Computed values

According to r²SCAN+D3(BJ), AuPO4 (C2/c) (remark: doubtful) has a hole effective mass (harmonic mean over directions) of 2.408 m₀.
According to LDA, K₂TlPO₄(100) (Imm2) (14.2 Å thin film) (remark: doubtful: it includes the strain energy of another functional's geometry) has a surface energy σ of 0.6 J/m^2.
At the CAM-B3LYP level, BaThP₂O₈ (C2/c) shows a calculated largest energy gap near the Fermi level of 11.01 eV and a calculated E_gap (HOMO-LUMO) of 11.01 eV.
According to r2SCAN, Zn on the Cu site in θ-CuGa₂ (1 out of 8) has a lattice constant a of 2.827 Å, a length of lattice vector c of 5.787 Å, a mean dopant–neighbour distance over the 12 closest atoms of 2.697 Å and a lattice volume change on a per-atom basis of 1.418 %.
According to HSE06, vanadium on the Al site in Rh2O3(II)-type Al₂O₃ (1 out of 16) has a lattice constant a of 7.027 Å, a b-axis lattice constant of 4.811 Å, a length of lattice vector c of 4.951 Å, a mean dopant–neighbour distance over the 6 closest atoms of 2.001 Å and a lattice volume change on a per-atom basis of 1.161 %.
At the rVV10 level, In on the Pt site (next to 3 Se and 3 Te) in Pt₅Se₆Te₄ (P3̄m1) (1 out of 20) shows a ΔE_sub of 0.2 eV.
At the HSE06 level, a neutral Te-on-Se antisite (site 3 of 3) in Pb7S3Se3Te (P1) (28-atom cell) shows a mean radial displacement of the defect's first coordination shell (positive outward) of 0.093 Å and a max. displacement of host atoms of 0.100 Å.
At the PET-OMat-S (machine-learned potential) level, Na3LiAu4Br8 (R-3m) shows a VRH shear modulus G of 2.74 GPa, a Young's modulus (Voigt–Reuss–Hill average) of 7.66 GPa, an elastic stiffness constant C11 of 12.05 GPa, an elastic stiffness constant C12 of 6.41 GPa, an elastic stiffness constant C13 of 12.32 GPa and an elastic stiffness constant C33 of 54.38 GPa.
According to WC, Y₃PSb₂(100) (I4/mmm) (4.2 Å thin film) has an electron affinity of 3.5 eV.
According to SOGGA, La₂ZnN₂ (I4/mmm) has a density of states within about 0.4 eV of the Fermi energy of 0.350 states/eV per atom.
According to r²SCAN+SOC, Mg on the Cu site (site 1 of 2) in Cu₂InAlO₄ (Pmma) (1 out of 8) has a calculated largest energy gap near the Fermi level of 0.926 eV and a calculated E_gap (HOMO-LUMO) of 0.000 eV.
At the HSE12+SOC level, a (110) film of HfO₂ (about 11 Å thick, with sulfur in place of the outermost oxygen) (remark: doubtful) shows a calculated VBM–CBM gap of 0.6 eV.
At the optB88-vdW level, Hf₆Sn₂Ge(101̄0) (P6̄2m) (19.6 Å thin film) shows a density of states within about 0.2 eV of the Fermi energy of 0.642 states/eV per atom.
According to PET-OMAD-S (machine-learned potential), B₄PAsBiSb (Pm) has a transverse elastic wave velocity in the polycrystal of 3.392 km/s and a θD from elastic constants of 447.8 K.
At the MS-PBEl level, neutral W on the Zr site in BaZrWN₄ (P2₁/m) (vs. pure elements, 28 atoms/cell) (remark: doubtful: it includes the strain energy of another functional's geometry) shows a formation energy of 5.2 eV.
At the LDA+U+SOC level, KErTe2 (R-3m) (remark: doubtful: the run may have ended in a false, metastable or unconverged electronic or spin state) shows a net spin moment of 0.7 μ_B/atom.
At the PET-MAD-S 1.6 (machine-learned potential) level, Se on the Te site in Hf₅Te₄ (I4/m) (1 out of 12) shows a ΔE_sub of -0.6 eV.
According to r²SCAN+D3(BJ), a sheet of 2H-WS₂ (P6₃/mmc) (layer number N = 1) has a cleavage energy of 0.5 J/m^2.
According to PBEsol, Zn on the Pd site (11-fold site) in VPd₅As (P4/mmm) (1 out of 20) has a ΔE_sub of 0.7 eV.
At the SCAN level, Al₅InGa₂Sb₄As₄ (P1) (remark: doubtful: it includes the strain energy of another functional's geometry) shows a ΔEf of -0.1 eV atom⁻¹.
According to r2SCAN, Sb on the S site in BaLa₂S₄ (I4̄2d) (1 out of 16) has a ΔE_sub of 3.7 eV.
At the rVV10 level, Cu₂Te (Cmcm) shows a density of states within about 0.2 eV of the Fermi energy of 0.457 states/eV per atom.
According to r2SCAN, Hf₃ZrC₂N₂(010) (C2/m) (6.5 Å thin film) has a density of states within about 0.2 eV of the Fermi energy of 0.542 states/eV per atom.
According to HSE06, LaOH (F-43m) has a calculated largest energy gap near the Fermi level of 4.794 eV and a calculated E_gap (HOMO-LUMO) of 4.794 eV.